the 180° domain wall on (010) in polar orthorhombic (Pca21) HfO2, with the tetragonal pattern reversed and the polar layers in register, which is locally Pbca, strained across the polar axis by -3% along a and 0% along b | LDA on r2SCAN+rVV10 geometries (remark: not checked against measurements) | domain-wall energy -53.6 mJ/m² | collective domain-wall motion barrier (one step, O crossing the cation plane) 268.1 mJ/m²
α-Si$_3$N$_4$, B in an interstitial position ($\mathrm{B_{i}}$), in the growth that favours it most, with chemical potentials relative to the elements of -0.52 eV for B | r2SCAN with HSE06 band edges (remark: a lower state may be missing; the guest may have taken a host atom's site; not checked against measurements) | defect formation energy of the +1 charge state for E$_F$ at the valence band edge 2.82 eV | energy of defect formation with the Fermi level at the gap centre 5.89 eV
diamond cubic Si (Fd-3m), Sn on Si's site next to interstitial N, charge 0, Cs symmetry, atom: the defect's N, with 3 Si as neighbours | r2SCAN meta-GGA | Einstein frequency along the stiffest axis (all other atoms fixed) 818 1/cm | middle principal Einstein frequency of the atom with the rest of the lattice held fixed 689 1/cm | lowest principal Einstein frequency of the atom with the rest of the lattice held fixed 272 1/cm
the reaction N(CH3)3* → CH3N(CH2)CH3* + H* on Co(0001) | RPBE//rev-vdW-DF2 (remark: not checked against measurements) | reaction energy with each species adsorbed separately 0.21 eV